First-principles data

1. YBiO$_4$ in P2/c: r2SCAN net moment 0.0 μB/atom
2. CaTeO$_4$ in Pbcn: r2SCAN net moment 0.0 μB/atom
3. ordered Zr$_{0.75}$Ti$_{0.25}$N in R-3m: PBEsol net moment 0.0 μB/atom
4. MoMnAs2 in Pmn21: r2SCAN net moment 0.8 μB/atom
5. Mn$_3$Pt in P6$_3$/mmc: r2SCAN net moment 0.9 μB/atom
6. Zr$_3$Co in Cmcm: r2SCAN net moment 0.0 μB/atom
7. TiCrC2 in P63/mmc: r2SCAN net moment 0.0 μB/atom
8. Ba$_3$AlF$_9$ in Pnma: r2SCAN net moment 0.0 μB/atom
9. Nb$_2$Fe$_3$Ga in P6$_3$/mmc: r2SCAN net moment 0.0 μB/atom
10. DyCuAl in P-62m: r2SCAN (remark: 4f moments left out) net moment 0.0 μB/atom; vs measured: saturation moment per atom = 2.89 μB (Fe2P type, printed per rare-earth atom)
11. ZrGeO$_3$ in R-3: HSE06+D3 net moment 0.0 μB/atom
12. ScFe$_4$Ge$_2$ in P4$_2$/mnm: r2SCAN net moment 0.0 μB/atom
13. Cu$_6$FeO$_8$ in Fm-3m: r2SCAN+U+rVV10 (remark: the magnetic order is undecided) net moment 0.3 μB/atom
14. Cr5B2P in I4/mcm: PBEsol net moment 0.0 μB/atom
15. BaAg$_2$SiTe$_4$ in I222: r2SCAN+rVV10 net moment 0.0 μB/atom
16. MgTeO$_4$ in P2$_1$/c: r2SCAN net moment 0.0 μB/atom
17. Ag2HgSnTe2S2 in #5: r2SCAN+rVV10 net moment 0.0 μB/atom
18. Ba$_2$MnTe$_3$ in Pnma: r2SCANh net moment 0.0 μB/atom
19. L12 YTl$_3$: r2SCAN net moment 0.0 μB/atom
20. ordered CuTe$_{0.75}$S$_{0.25}$ in Pmn2$_1$: r2SCAN+rVV10 net moment 0.0 μB/atom
21. Ni$_4$TiGeO$_8$ in R3m: HSE06 net moment 0.0 μB/atom
22. ScInTe$_3$ in C2/m: r2SCANh net moment 0.0 μB/atom
23. MgPt$_2$Ge in Cmcm: r2SCAN+rVV10 net moment 0.0 μB/atom
24. Co$_7$Pd in P-6m2: r2SCAN net moment 1.6 μB/atom
25. Mn$_2$Zn$_5$ in C2/c: r2SCAN net moment 0.0 μB/atom
26. NaUO$_3$ in Pnma: r2SCAN net moment 0.0 μB/atom
27. (C$_6$H$_{16}$O$_2$N$_2$)(HI$_2$O$_6$)(IO$_3$) in P2$_1$: r2SCAN+rVV10 net moment 0.0 μB/atom
28. GeSb4Po7 in P-3m1: r2SCAN+rVV10 net moment 0.0 μB/atom
29. anti-NiAs-type RhB: r2SCAN net moment 0.0 μB/atom
30. AuNbS$_2$ in P-6m2: r2SCAN net moment 0.0 μB/atom
31. Y$_2$GaAs in Cmcm: r2SCAN net moment 0.0 μB/atom
32. ordered K$_{0.2}$Na$_{0.8}$Cl in C2/m: r2SCAN+rVV10 net moment 0.0 μB/atom